| compound | system | theory | remark | result |
|---|---|---|---|---|
| H on the O site of an amorphous Al2O3 film stacked between Ru(0001) electrodes | distance to the outermost electrode plane 8.1 Å, interface 1, in am-Al2O3, coordination 3 Al, sheet density 10.5×10¹³ cm⁻² | HSE | one site in one model; includes another atom's leaving its site; run without spin | number of Bader electrons that the electrode gains from the defect 0.60; length of the H atom's shortest bond, to Al 1.720 Å; Bader charge of the H atom -0.78 e |
| Y-substituted Hf site in an a-HfO2 layer stack contacted by TiN(001) electrodes | distance to the outermost electrode plane 2.4 Å, interface 1, neighbours: 1 N, 5 O, sheet density 8.6×10¹³ cm⁻² | HSE | one site in one model | number of Bader electrons that the electrode gains from the defect -0.35; Bader charge of the Y atom 2.21 e |